DFT results

At the GGA-PBE level, V7Be (space group Pm-3, cubic) shows a net magnetization of 0.00 μB per atom. At the r2SCAN+rVV10 level, KBi (space group P21/c) shows a density of 5.15 g/cm³ and a cohesion energy of 2.21 eV/atom. At the r²SCAN level, MoH (space group F-43m, cubic) shows a net magnetization of 0.00 μB per atom. According to r2SCAN+rVV10, HfI2Br2 (space group P2/c, monoclinic) has a net magnetization of 0.00 μB per atom. At the r2SCAN+U level, Mg2CoWO6 (space group R3, rhombohedral) shows an average volume per atom of 10.6 Å3/atom. According to GGA-PBE, NbWB (space group Cmcm, orthorhombic) has an enthalpy of formation of -0.52 eV/atom. According to r²SCAN, Pd6Sn2Si (space group P-62m, hexagonal) has a bulk modulus B of 156 GPa. According to r2SCAN+rVV10 with independent particles and HSE06's gap, where absorption reaches 1 per μm, Ca3AlSb3 (space group Cmce, orthorhombic) (gap: HSE06, wavelength: 589, thickness: 500) (remark: 0.61 eV above the gap) has an E(α = 1 μm⁻¹) of 1.55 eV. At the r2SCAN+U level, BaCaMn2O6 (space group C2221, orthorhombic) shows a max. atomic moment of 2.55 μB, a saturation magnetization of 0.00 T and an energetic preference for ferromagnetism over the lowest-lying alternative ordering of -38 meV per magnetic atom. According to r²SCAN, RbLi2AsS4 (space group I-42m, tetragonal) has a density of 2.66 g/cm³, a decomposition energy (negative if stable) of 3 meV per atom and a cohesion energy of 3.31 eV/atom. At the r²SCAN level, NaSc(CN2)2 (space group Pbcn, orthorhombic) shows an average volume per atom of 12.7 Å3/atom. According to HSE, CaAgP (space group P63/mmc, hexagonal) has a net magnetization of 0.00 μB per atom.